First-principles data

Q: What does ωB97X-D3(BJ) give for the gas-phase abstraction MoH2(EtCp)2 + H → MoH2(cyclo[C(CH2CH2)CHCHCHCH])(EtCp) + H2?
A: The ΔSr(T = 298 K, P = 1 bar) is 23.9 J/(mol K) and the ΔZPE of reaction is -13.3 kJ/mol.

Task: estimate the ωB97X-D3(BJ) result for the gas-phase abstraction Ru(C2H5)Cp(CO)2 + O → Ru(CH3CH)Cp(CO)2 + OH.
Answer: ΔSr(T = 298 K, P = 1 bar) 36.5 J/(mol K) and ΔZPE of reaction -15.7 kJ/mol

Task: estimate the ωB97X-D3(BJ) result for gas-phase Si₂H₆ activation by MoI₄ through oxidative addition to yield Mo(SiH₃)₂I₄ (remark: a species has a lower, rearranged form).
Answer: ΔSr(T = 298 K, P = 1 bar) -184.2 J/(mol K) and ΔZPE of reaction 13.1 kJ/mol

Q: What does ωB97X-D3(BJ) give for the protonolysis reaction Ta(CH₃)₃Cl₂(g) + HI(g) → Ta(CH₃)₂Cl₂I(g) + CH₄(g)?
A: The ΔSr(T = 298 K, P = 1 bar) is -8.9 J/(mol K) and the ΔZPE of reaction is 13.9 kJ/mol.

Task: estimate the PBE0-D3(BJ) result for the gas-phase reaction NbCl5(NH3) → NbCl5 + NH3 (remark: not checked against measurements).
Answer: reaction entropy change at 298 K, 1 bar 133 J/(mol K)

Q: What does ωB97X-D3(BJ) give for the gas-phase oxidative addition MoHCp(CO)2 + SiH2Cl2 → MoH2(SiHCl2)Cp(CO)2 (remark: the bond is only partly broken in the product)?
A: The ΔSr(T = 298 K, P = 1 bar) is -187.3 J/(mol K) and the ΔZPE of reaction is 6.1 kJ/mol.

Task: estimate the ωB97X-D3(BJ) result for the gas-phase oxidative addition Ir(Me-amd)(CO) + SiH2Cl2 → IrH(Me-amd)(SiHCl2)(CO) (Me-amd: N,N'-dimethylacetamidinate).
Answer: ΔSr(T = 298 K, P = 1 bar) -186.4 J/(mol K) and ΔZPE of reaction 5.4 kJ/mol

Q: What does ωB97X-D3(BJ) give for the B(CH₂)(CH₃)₂ + OH abstraction channel of the gas-phase O + B(CH₃)₃ reaction?
A: The ΔSr(T = 298 K, P = 1 bar) is 30.6 J/(mol K) and the ΔZPE of reaction is -10.1 kJ/mol.

Q: What does ωB97X-D3(BJ) give for the gas-phase ligand exchange TiH(CH3)Cp2 + SiH4 → TiH2Cp2 + SiH3CH3?
A: The ΔSr(T = 298 K, P = 1 bar) is 8.3 J/(mol K) and the ΔZPE of reaction is 0.7 kJ/mol.

Task: estimate the ωB97X-D3(BJ) result for the exchange reaction ZrF₄(g) + BCl₃(g) → ZrClF₃(g) + BCl₂F(g).
Answer: ΔSr(T = 298 K, P = 1 bar) 20.5 J/(mol K) and ΔZPE of reaction 2.0 kJ/mol

Task: estimate the ωB97X-D3(BJ) result for the gas-phase oxidative addition Ru(Me-amd)2(CO) + SiH2Cl2 → RuH(Me-amd)2(SiHCl2)(CO) (Me-amd: N,N'-dimethylacetamidinate) (remark: the bond is only partly broken in the product).
Answer: ΔSr(T = 298 K, P = 1 bar) -202.9 J/(mol K) and ΔZPE of reaction 12.2 kJ/mol

Q: What does ωB97X-D3(BJ) give for the protonolysis reaction In(CH₃O)₂(CH₃)(g) + CH₃OH(g) → In(CH₃O)₃(g) + CH₄(g)?
A: The ΔSr(T = 298 K, P = 1 bar) is -31.1 J/(mol K) and the ΔZPE of reaction is -2.9 kJ/mol.

Task: estimate the ωB97X-D3(BJ) result for the gas-phase protolysis SiHCl(OCH3)2 + CH3OH → SiH(OCH3)3 + HCl.
Answer: ΔSr(T = 298 K, P = 1 bar) -16.4 J/(mol K) and ΔZPE of reaction -9.7 kJ/mol

Task: estimate the ωB97X-D3(BJ) result for the gas-phase ligand exchange NbBr5 + SiH(CH3)3 → NbHBr4 + SiBr(CH3)3.
Answer: ΔSr(T = 298 K, P = 1 bar) 11.8 J/(mol K) and ΔZPE of reaction 0.8 kJ/mol

Q: What does PBE0-D3(BJ) give for the gas-phase reaction Ca(dmap)2 + H2O → Ca(OH)(dmap) + Hdmap (dmap: 1-dimethylamino-2-propoxo) (remark: not checked against measurements)?
A: The reaction entropy change at 298 K, 1 bar is 49 J/(mol K).

Q: What does ωB97X-D3(BJ) give for the exchange reaction ScBr₃(g) + SiH₂I₂(g) → ScBr₂I(g) + SiH₂BrI(g)?
A: The ΔSr(T = 298 K, P = 1 bar) is 14.2 J/(mol K) and the ΔZPE of reaction is 0.6 kJ/mol.

Task: estimate the ωB97X-D3(BJ) result for the exchange reaction ZrHF₃(g) + SiH₄(g) → ZrH₂F₂(g) + SiH₃F(g).
Answer: ΔSr(T = 298 K, P = 1 bar) 14.6 J/(mol K) and ΔZPE of reaction -0.5 kJ/mol

Task: estimate the ωB97X-D3(BJ) result for the exchange reaction SiBr₄(g) + Al(C₂H₅)₃(g) → SiBr₃CH₂CH₃(g) + Al(C₂H₅)₂Br(g).
Answer: ΔSr(T = 298 K, P = 1 bar) 15.0 J/(mol K) and ΔZPE of reaction 5.8 kJ/mol

Task: estimate the ωB97X-D3(BJ) result for the abstraction reaction Co(TMEDA)Cl₂ + OH -> Co(CH₃N(CH₂)CH₂CH₂N(CH₃)CH₃)Cl₂ + H₂O (gas phase) (tmeda: tetramethylethylenediamine) (remark: spin-contaminated).
Answer: ΔSr(T = 298 K, P = 1 bar) -1.2 J/(mol K) and ΔZPE of reaction 1.3 kJ/mol